DFT results

At the DFT (r2SCAN) level, Pm30CdN30S (R-3) (remark: 4f levels left out) shows a calculated band gap of 0.56 eV. According to r2SCAN+rVV10, Ca3La2Ni6 (R-3m) has a shear modulus of 19 GPa and an E of 51 GPa. According to hybrid DFT (HSE06), Ti2Au2AgLiO6 (Cmcm) has a calculated Eg^dir of 2.07 eV and a calculated Eg (with SOC) of 1.83 eV. At the DFT (r2SCAN) level, ZrTi2O6 (Pnma) shows a crystallographic density Dx of 4.94 g/cc, a signed distance to the hull of all other phases (positive above) of 2 meV atom⁻¹ and an atomisation energy per atom of 7.03 eV/atom. Experiment gives ZrTi2O6 (srilankite, Pbcn) a density of 4.77 g/cm³. According to DFT (r2SCAN), Ta2Ag2Al2C (P-3m1) has a magnetic moment of 0.00 Bohr magnetons per atom. At the DFT (r2SCAN) level, VScN (P4/nmm) shows a shear modulus of 121 GPa and an E of 298 GPa. At the r2SCAN+U level, a neutral O vacancy in Ba2NiIrO6 (P-6m2) (O-rich) shows an E_f of 1.42 eV. According to r2SCAN+U, W2Bi7YTe2O24 (P1) has a shear modulus of 60 GPa and an E of 146 GPa. According to DFT (r2SCAN), Zr15WO9N16 (R3) has a shear modulus of 99 GPa and an E of 256 GPa. At the DD-RSH-CAM, as a correction to r2SCAN+rVV10 level, the (001) TlLi2NaP2O7 surface (C2221) (remark: about 0.5 eV more on a face of like energy) shows an ionisation energy (DD-RSH-CAM) of 7.22 eV and a depth of the DD-RSH-CAM conduction band minimum below the vacuum level of -0.45 eV. According to DFT (r2SCAN), NiCa2Si3 (Fmmm) has a shear modulus of 52 GPa and an E of 127 GPa. At the r2SCANh level, Ca7Ta16TeO48 (I4/mmm) shows a formation energy of -3.12 eV/atom.